First-principles data

## a regular As-As bond with added NH near the interface of Al2O3 on As-terminated In0.5Ga0.5As(001), 1.2 Å into the In0.5Ga0.5As from interface 1, the upper As-terminated (001) face of In0.5Ga0.5As against Al2O3
HISS results
remark: one site in one model; one charge is only metastable; a lower structure may be missing; the passivant doesn't stay bonded at the defect; includes a wider rearrangement of the stack; the same calculation in HSE06 missed its lab check
transition level above valence band of In0.5Ga0.5As (+2/+1): -0.44 eV